[r2SCAN+D3(BJ)-ATM] NbSeS [Pm] (remark: doubtful: the cell and its end members may not have kept one structure): E_mix (ref. NbSe2 and NbS2, both R3m) = -2.853 meV/atom